LaIrAl6 intermetallic [P4/mmm], substitutional Ge impurity at the Al site (9-fold site), 1 out of 24 by TM => average DOS within approximately ±0.4 eV of the Fermi level 0.327 states/eV per atom
zinc gallium oxide Zn3GaO4 [I-42m], neutral Ga antisite on the Zn site (site 2 of 2), simulation box of 32 atoms by r²SCAN => average DOS within approximately ±0.4 eV of the Fermi level 0.117 states/eV per atom
LaPd2Al2 [P4/nmm] by HSE => average DOS within approximately ±0.4 eV of the Fermi level 0.576 states/eV per atom
Co3Ni2Cu2 intermetallic [R3m], substitutional Ir impurity at the Co site (next to 9 Co and 3 Ni), 8.33% Ir doping by EV93 => average DOS within approximately ±0.4 eV of the Fermi level 0.981 states/eV per atom, electron spin polarization in an energy window around EF -60.06 %, net magnetic moment of the simulation cell (spin only) 23.99 μB, highest spin moment of any atom 1.763 μB